pristine RuAl (110) facet, surface Al atom (bonded to 6 Ru and 3 Al, and to F of the adsorbate; 0.1 Å above the adsorbate-free surface's top heavy atom) beside intact adsorbed TaF5, coverage 1.00 × 10¹⁴ cm⁻² by PBEsol ΔSCF on r2SCAN+rVV10 geometries (remark: its lab check passed, but had no case like this; its calibration, in a metal, may not carry over) → binding energy Eb of the aluminum 2p3/2 level with respect to the Fermi energy after calibration to one experimental line 72.39 eV
bare NiAl(110), surface Al atom (bonded to 6 Ni and 4 Al, and to O and C of the adsorbate; 0.1 Å above the adsorbate-free surface's top heavy atom) beside reacted Cr(CO)6 (split into C5CrO5 (on Al and Ni) and CO (on Ni)), coverage 1.08 per nm² by RPBE ΔSCF on r2SCAN+rVV10 geometries (remark: its lab check passed, but had no case like this; its calibration, in a metal, may not carry over; other products may be lower) → binding energy Eb of the aluminum 2p3/2 level with respect to the Fermi energy after calibration to one experimental line 73.03 eV
bare α-Al2O3(0001), surface Al atom (bonded to 5 O; 1.4 Å below the adsorbate-free surface's top heavy atom) beside reacted Ta(NMe2)5 (split into C8H24N4Ta (on Al and O) and C2H6N (on Al)), coverage 0.73 per nm² by HSE06 ΔSCF on r2SCAN+rVV10 geometries (remark: its lab check passed, but had no case like this; its calibration, in a metal, may not carry over; other products may be lower) → Al 2p3/2 binding energy (referenced to the vacuum level of the adsorbate-free surface, calibrated to one measured line) 78.52 eV
pristine AlN (10-10) facet, surface Al atom (bonded to 3 N, and to Br of the adsorbate; 0.1 Å above the adsorbate-free surface's top heavy atom) beside reacted HBr (split into Br (on Al) and H (on N)), coverage 1.08 × 10¹⁴ cm⁻² by HSE06 ΔSCF on r2SCAN+rVV10 geometries (remark: its lab check passed, but had no case like this; its calibration, in a metal, may not carry over; other products may be lower) → Al 2p3/2 binding energy (referenced to the vacuum level of the adsorbate-free surface, calibrated to one measured line) 78.21 eV
bare Al(111) surface, surface Al atom (bonded to 6 Al, and to Cl of the adsorbate; 0.4 Å above the adsorbate-free surface's top heavy atom) beside reacted SiCl4 (split into Cl3Si (on Al) and Cl (on Al)), coverage 0.91 × 10¹⁴ cm⁻² by r2SCAN ΔSCF on r2SCAN+rVV10 geometries (remark: its lab check passed, but had no case like this; other products may be lower) → binding energy Eb of the aluminum 2p3/2 level with respect to the Fermi energy after calibration to one experimental line 73.01 eV, Al 2p3/2 relative binding energy (substrate line set to zero) 0.36 eV, Al 2p3/2 XPS shift due to initial-state effects, measured from the substrate's own peak 0.29 eV, Al 2p3/2 final-state shift vs. the substrate line 0.07 eV
amorphous SiO2 surface at a coverage of 4.1 OH per nm², Al atom (bonded to O and 2 C, and to O of the surface) of intact adsorbed AlMe2(OiPr), coverage 0.69 × 10¹⁴ cm⁻² by r2SCAN ΔSCF on r2SCAN+rVV10 geometries (remark: its lab check passed, but had no case like this; one small patch, and a learned potential made the glass; the surface is metastable, as it has a lower form; its calibration, in a metal, may not carry over; at best metastable, as a reacted form is lower) → Al 2p3/2 binding energy (referenced to the vacuum level of the adsorbate-free surface, calibrated to one measured line) 79.18 eV
gaseous triisobutylaluminium (Al(iBu)3), Al atom (bonded to 3 C), gas phase, single molecule by PBEsol ΔSCF on r2SCAN+rVV10 geometries (remark: its lab check passed, but lacked some of these elements; its calibration, in a metal, may not carry over) → Al 2p3/2 core-electron binding energy (CEBE) relative to vacuum after calibration to a single measured line 78.65 eV